First-principles data

Within SCAN, ω-Zr is found to have an electronic density of states near the Fermi level (within about 0.4 eV) of 0.937 states/eV per atom.
Within PBEsol, hcp Cd(10-10) (12.7 Å thin film) is found to have a vacuum work function of 4.10 eV. As measured, Cd (P63/mmc) has a work function of 4.22 eV (relatively uncertain, contact potential difference).
Tin substituting for indium in yttrium indium nitride (Y2InN3) (space group I4/mmm) (1/5 substitution) was studied in PBEsol, where its cell length a equals 3.409 Å, its c-axis lattice parameter equals 14.32 Å, its average distance from the dopant site to its 6 nearest neighbors equals 2.351 Å and its relative variation of the volume per atom equals 0.486 %.
BiSb3Te6 (space group Pm) was studied in PET-MAD-S 1.6+D3(BJ) (machine-learned potential), where its lowest zone-center optical phonon frequency (negative if imaginary) equals 40.75 1/cm.
A neutral sodium vacancy in alpha-NaAlO2 (52-atom host supercell) was studied in PBE, where its average displacement of first-nearest-neighbor atoms away from the defect site equals 0.054 Å and its maximum atomic displacement in the host lattice equals 0.140 Å.
Within rSCAN, a two-dimensional structure of Sn3S5Se (space group R3) (number of layers: 3) (remark: doubtful) is found to have a CBM depth below vacuum of 5.50 eV.
Ruthenium substituting for aluminum in B2 CoAl (1/16 substitution) was studied in LDA (remark: doubtful: it includes the strain energy of another functional's geometry), where its energy of substitution equals 2.91 eV.
Within PBE, a (110) slab of Mg-Ag-Cd compound Mg4Ag5Cd (space group P4/mmm) (4.8 Å thin film) is found to have a vacuum work function of 3.83 eV.